Calculated properties

Crystal	Symmetry	Case	Functional	Remark	Result
monoclinic HfO2	P21/c	F_O, ground-state configuration in each charge state	HSEsol	not checked against measurements	lowest principal value of the force dipole tensor at defect charge q = +1, Fermi level at the top of the valence band (positive when it dilates the crystal) -3.8 eV; second-largest principal value of the elastic dipole tensor Pij at q = +1 with the Fermi level at the valence band edge (positive sign for expansion) 0.6 eV; P_max(q = +1, EF = E_VBM), largest eigenvalue of the elastic dipole tensor (positive = expansion) 3.0 eV
O-precovered Ru(0001) (0.25 ML, hcp sites, 2×2)	-	surface Ru atom (bonded to 9 Ru, and to F of the adsorbate; 1.2 Å below the adsorbate-free surface's top heavy atom) beside intact adsorbed ClF3, adsorbate coverage of 0.99 per nm²	r2SCAN on r2SCAN+rVV10 geometries	partly dissociated, with a bond stretched by over 18%; at best metastable, as a reacted form is lower	Bader charge on Ru in the ground state 0.24 e; atoms-in-molecules (AIM) charge on Ru with the core vacancy present and its charge counted -0.07 e
monoclinic Ga2O3	-	As_O, at the O site with 4 Ga neighbors (average distance 2.01 Å), spin moment 0 μB in the +3 charge state and 1 μB in the +2 charge state, with the +2 charge state in a metastable structure	hybrid DFT (HSE06)	it has rearranged away from the named sites; one charge is never the lowest (negative U); such values missed their lab check	structural relaxation energy of the q = +3 state from the atomic positions of the q = +2 state 1.88 eV; mean number of phonons emitted (Huang–Rhys factor) on relaxing in charge state +3 from the charge +2 geometry 53; effective phonon energy at charge +3, +3/+2 configuration coordinate 32 meV; effective phonon energy at charge +2, +3/+2 configuration coordinate 33 meV
Si(111) with one F on each top Si atom	-	etch step (*Si)2SiF2 + F(g) → (*Si)SiF3 + *Si• (F• breaking the Si-Si back bond; once the site has reacted with 1 F2), periodic surface cell, 1.15 nm² in area	HSE06-D3(BJ)//r2SCAN+rVV10 with a CCSD(T) cluster correction	not checked against measurements; an adsorbed atom starts beneath the surface; the path was followed in a higher electronic state	energy of the product relative to the separated reactants -4.21 eV
MoO2(C2H4)F on the (110) surface of molybdenum	-	-	rev-vdW-DF2	-	shortest adsorbate-surface Mo-Mo bond length 2.49 Å; d_min(C–Mo), adsorbate C to surface Mo 2.23 Å; d_min(H–Mo), adsorbate H to surface Mo 2.04 Å; d_min(O–Mo), adsorbate O to surface Mo 2.10 Å; C–H bond length in the adsorbate 1.15 Å; Mo–C bond length in the adsorbate 2.33 Å
Si(nPr)Cl3 adsorbed on dried amorphous SiO2, with strained, exposed Si and 1.4 free OH per nm²	-	coverage 0.69 per nm², reacted: split into SiC3H7Cl2 (on O) and Cl (on Si), 1 Si-Cl bond opened	HSE06-D3//r2SCAN+rVV10	the same calculation in r2SCAN+rVV10 missed its lab check; one small patch, and a learned potential made the glass; the surface is metastable, as it has a lower form; other products may be lower	ΔE_ads, reactive, from the gas phase (exothermic < 0) -3.53 eV
gas-phase reaction Te(SiMe3)2 + HF → Te(SiMe3)F + SiHMe3	-	-	PBE0-D3(BJ)	not checked against measurements	reaction enthalpy ΔHr at T = 298 K 133.8 kJ/mol; entropy of reaction, ΔS_rxn (T = 298 K, P = 1 bar) 41 J/(mol K)
beta-Si3N4	-	C_Si–C_Si pair, charge -2, Cs symmetry, local vibrational mode: the 3rd highest of 3 found about its light atoms, in a phonon gap	DFT (r2SCAN)	its lab check passed, but had no case like this; further local modes may be missing; may lie within the host's longitudinal optical band	harmonic isotopic shift Δν of the doubly labelled ¹³C₂ defect relative to the ¹²C₂ defect -6.6 cm⁻¹
amorphous Al2O3 with 7.2 F per nm²	-	surface O atom (bonded to H and 2 Al; donating an H bond to F; 2.0 Å below the adsorbate-free surface's top heavy atom) beside reacted HF (split into F (on Al) and H (on O)), coverage 0.90 per nm²	PBEsol ΔSCF on r2SCAN+rVV10 geometries	its lab check passed, but had no case like this; one small patch, and a learned potential made the glass; the surface is metastable, as it has a lower form; other products may be lower	O 1s BE (vs. E_vac of the adsorbate-free surface, one-point calibration to experiment) 539.55 eV; O 1s CLS relative to the substrate component 1.81 eV
gas-phase dissociation SbCl2(NMe2)⁺ → SbCl2⁺ + NMe2	-	-	ωB97M-V//ωB97X-D3(BJ)	not checked against measurements	dissociation energy D_0 2.57 eV
low-density amorphous InGaZnO4 (5.53 g/cm³)	-	O atom (bonded to 1 Ga and 2 Zn; 3.20 Å from the defect) at an O vacancy (charge 0; the missing O was bonded to 2 Ga and 2 Zn; nearest metals Ga at 1.2 Å, Zn at 1.8 Å, Zn at 1.9 Å, Ga at 2.6 Å and Ga at 2.9 Å)	DFT (r2SCAN)	not checked against measurements; a learned potential made the glass; with the core hole its sign may differ	O 1s binding energy shift in the initial-state approximation, relative to the O mean in the pristine film -0.48 eV; O 1s binding energy shift without final-state effects, relative to the same atom in the absence of the defect 0.08 eV
bare Cu(111)	-	inhibitor layer of butylamine (bound by BuNH2 → C4H10N* + ½ H2), 1.48 nm² cell	rev-vdW-DF2//r2SCAN+rVV10	r2SCAN+rVV10 missed its lab check on layers' densities and losses	reaction energy per additional molecule on increasing the coverage from 4 to 4.7 nm⁻² 0.02 eV; reaction energy per additional molecule on increasing the coverage from 4.7 to 5.4 nm⁻² 0.10 eV
amorphous indium-gallium oxide (1:1 In:Ga)	-	O atom (bonded to 2 In and 1 Ga; 2.35 Å from the defect) at an O vacancy (charge 0; the missing O was bonded to 1 In and 3 Ga; nearest metals In at 1.5 Å, Ga at 1.6 Å, Ga at 2.7 Å, Ga at 2.7 Å and Ga at 3.1 Å)	DFT (r2SCAN)	such values missed their lab check; a learned potential made the glass; includes a lasting rearrangement of the glass	C_Q(¹⁷O) 6.09 MHz; asymmetry ηQ of the quadrupole coupling tensor 0.81
gas-phase reaction Te(NEt2)2 + NH3 → Te(NH2)(NEt2) + HNEt2	-	-	transition-state theory on PBE0-D3(BJ)	not checked against measurements; the barrier from the reactants' complex may be much higher	base-10 logarithm of the per-molecule reaction rate in s⁻¹ at 200 °C and p(co-reactant) = 100 Pa -4.8; base-10 logarithm of the per-molecule reaction rate in s⁻¹ at 300 °C and p(co-reactant) = 100 Pa -3.5; base-10 logarithm of the per-molecule reaction rate in s⁻¹ at 400 °C and p(co-reactant) = 100 Pa -2.6
PF2O* dissociation to PFO* + F* at the (211) surface of rhodium	-	-	rev-vdW-DF2	not checked against measurements	energy of reaction with all species adsorbed separately -0.03 eV
gas-phase reaction HfCl4 + Si(OH)(CH3)(OSiH3)2 → Hf(OSi(CH3)(OSiH3)2)Cl3 + HCl	-	second reactant: a molecular model of a silanol beside a methyl; surface modeled: a low-k organosilicate	ωB97X-D3(BJ)	-	length of the first reactant's hafnium–chlorine bond undergoing reaction 2.31 Å; BO_Mayer(Hf–Cl) of the reacting bond in reactant 1 1.17; Hirshfeld charge q_Hf in reactant 1 0.66 e; R_H–O (reacting bond in reactant 2) 0.96 Å; Mayer bond order of the reacting H-O bond in the second reactant 0.93
BN	F-43m	interstitial Al, charge +3, no free-carrier scattering, 1e20 defects/cm³	HSE06 (partly with r2SCAN force constants) + T-matrix and Boltzmann transport	the same calculation in r2SCAN missed its lab check on dopants that give free carriers; the defect's scattering is probably a little low	LTC at 300 K with a 20 nm boundary MFP 45.3 W/(m·K); LTC at 300 K with a 100 nm boundary MFP 90.4 W/(m·K); LTC at 300 K with a 1000 nm boundary MFP 161 W/(m·K)
acetone adsorbed on bare θ-TaN(0001), ending in Ta	-	adsorbed without dissociation, 1.12/nm²	r2SCAN+rVV10	the surface is metastable, as it has a lower form	d_min(C_ads-Ta_surf) 2.23 Å; d_min(O_ads-Ta_surf) 2.12 Å; largest adsorption-induced change in C-O bond length 0.346 Å; largest adsorption-induced change in C-H bond length 0.012 Å
4H-SiC	-	N_i–N_i pair, 4H polytype, charge 0, C1 symmetry, local vibrational mode: the 2nd highest of 5 found about its light atoms, shared by the defect's N and N	DFT (r2SCAN)	-	¹⁴N → ¹⁵N isotope shift of the harmonic frequency with both defect N atoms substituted -25.4 cm⁻¹
cleavage of the Ge–Ge bond in GeH(GeH3)F-GeH3 (Ge cluster model) by F⁻ in aqueous solution	-	associative attack at 1 molar etchant, with 3 more water molecules included explicitly	B3LYP-D4/C-PCM	this method missed its lab check; ωB97M-V's barriers for Ge and SiGe are far above those from measured etch rates	G(top) − G(bottom) at 25 °C for the two points that set the ωB97M-V barrier 142.9 kJ/mol
amorphous indium-zinc oxide (1:1 In:Zn)	-	O atom (neighbours In at 2.14 Å (which has 6 O), In at 2.16 Å (6 O), In at 2.17 Å (6 O); 3.02 Å from the defect) at interstitial H (charge -1; as H on metal; nearest metals Zn at 1.7 Å, In at 1.8 Å, In at 3.1 Å, Zn at 3.1 Å and In at 3.3 Å)	DFT (r2SCAN)	not checked against measurements; a learned potential made the glass; usually not the lowest form at this charge; includes a lasting rearrangement of the glass; without the cell's charged background, about 0.2 eV higher per unit of positive charge; with the core hole its sign may differ	O 1s binding energy shift in the initial-state approximation, relative to the O mean in the pristine film -0.64 eV; O 1s binding energy shift without final-state effects, relative to the same atom in the absence of the defect -0.66 eV
substitutional W on one Si site 0.4 Å below the Si-terminated ZrSi2(021) surface	-	axes c < a < b, W relaxes off the site	r2SCAN+rVV10 on rescaled rev-vdW-DF2 geometries	the same calculation in rev-vdW-DF2 missed its lab check on pure metals; a host atom moved far off its site	W_Si defect formation energy with chemical potentials from solid W and solid Si 1.98 eV; E_seg (vs. equivalent site 5.3 Å deep, negative when this site is preferred) -1.23 eV
bare W(110)	-	octylphosphonic acid adsorbed, 1.48 nm² cell	optB88-vdW//r2SCAN+rVV10	not checked against measurements; crowded by its periodic images	adsorption energy for molecular (undissociated) adsorption, negative if favorable -2.31 eV
RuAl	Pm-3m	Ar migration by the interstitial mechanism	r2SCAN + harmonic transition-state theory	not checked against measurements; the small cell strains the interstitial, raising its energy; the small cell strains the saddle, raising its energy; the barrier differs much at the rougher settings that chose the path; rough, as the barrier is comparable to kT; most of the impurity would be trapped at vacancies, so a measured diffusivity would be lower	common logarithm of the diffusion constant in m² s⁻¹ at 100 °C -8.6; common logarithm of the diffusion constant in m² s⁻¹ at 400 °C -8.0; common logarithm of the diffusion constant in m² s⁻¹ at 800 °C -7.7; activation energy for diffusion from the Arrhenius slope at 400 °C 0.11 eV; log10 of the diffusion pre-exponential factor D0 (m²/s) at 400 °C -7.2
gas-phase reaction SbH2(iBu) → SbH3 + Me2C=CH2	-	-	ωB97M-V//PBE0-D3(BJ)	not checked against measurements	single-step enthalpy barrier at 298 K 250.7 kJ/mol; single-step Gibbs free energy barrier at 298 K and 1 bar 251 kJ/mol; single-step Gibbs free energy barrier at 500 K and 1 bar 250 kJ/mol; single-step Gibbs free energy barrier at 700 K and 1 bar 249 kJ/mol
O vacancy with added NH near the interface of amorphous Al2O3 on bixbyite In2O3(001)	-	at a depth of 0.1 Å in amorphous Al2O3 from interface 1	hybrid DFT (HSE06)	one site in one model	total spin magnetization in charge state +2 2 μB; Hirshfeld spin population of the most spin-polarized atom, O, charge state +2 0.81 μB
hexagonal La2O3	P-3m1	interstitial H next to interstitial H, charge -1, spin 1/2, about C2 symmetry, nucleus: La with 7 O at 2.35 to 2.76 Å, 4.81 Å from the atom with the most spin, mean of 2 alike	DD-PBE0 on HSE06 geometries	this charge is never the stable one; the isotropic part lacks core polarization	isotropic hyperfine constant a_iso of ¹³⁹La 21.8 MHz; anisotropic ¹³⁹La hyperfine coupling constant b (A∥ = a + 2b) 3.42 MHz
gas-phase reaction WBr6 + H2 → WHBr5 + HBr	-	-	transition-state theory on ωB97M(2)//ωB97M-V	not checked against measurements	base-10 logarithm of the per-molecule reaction rate in s⁻¹ at 200 °C and p(co-reactant) = 100 Pa -5.8; base-10 logarithm of the per-molecule reaction rate in s⁻¹ at 300 °C and p(co-reactant) = 100 Pa -4.0; base-10 logarithm of the per-molecule reaction rate in s⁻¹ at 400 °C and p(co-reactant) = 100 Pa -2.8
an antiparallel bilayer of HfSe2 in AbC AcB stacking	-	under a vertical pressure of 4 GPa, sites lettered from the bottom, anions in capitals	r2SCAN+rVV10	not checked against measurements	calculated Eg 0.88 eV
the aqueous conversion of [Ga(C2H8N2)(OH)(H2O)3]²⁺ (octahedral, singlet, ligand bound by 2 amine N) to [Ga(C2H9N2)(OH)2(H2O)2]²⁺ (trigonal bipyramidal, singlet, ligand bound by 1 amine N, protonated at amine N)	-	balanced by liquid water; ligand, in any protonation state: ethylenediamine	ωB97M-V/SMD//B3LYP-D4 with no outer waters	not checked against measurements	Gibbs energy change under standard-state conditions at 25 °C 13.8 kJ/mol
non-crystalline In–Ga–Zn oxide with [In]:[Ga]:[Zn] = 2:1:3	-	Zn atom (neighbours O at 1.92, 2.01 and 2.13 Å; H at 1.59 Å; nearest metal Zn at 2.86 Å; 1.59 Å from the defect) at interstitial H (charge -1; as H on metal; nearest metals Zn at 1.6 Å, Zn at 1.7 Å, In at 2.9 Å, In at 3.1 Å and Zn at 3.3 Å)	LAK ΔSCF on r2SCAN geometries	not checked against measurements; a learned potential made the glass; usually not the lowest form at this charge; without the cell's charged background, about 0.2 eV higher per unit of positive charge	XPS chemical shift ΔEb of the Zn 2p level relative to its mean in the defect-free film 0.40 eV
wurtzite ZnO	P63mc	N_O–N_O pair, charge +1, spin 1/2, about C1 symmetry, nucleus: Zn with 2 O at 1.98 to 2.00 Å, 1 N at 2.10 Å and 1 Zn at 2.57 Å, 2.81 Å from the atom with the most spin	DD-PBE0 on HSE06 geometries	this charge is never the stable one; the isotropic part lacks core polarization	⁶⁷Zn Fermi contact parameter a 11.5 MHz; ⁶⁷Zn anisotropic hyperfine constant b (A∥ = a + 2b) 4.75 MHz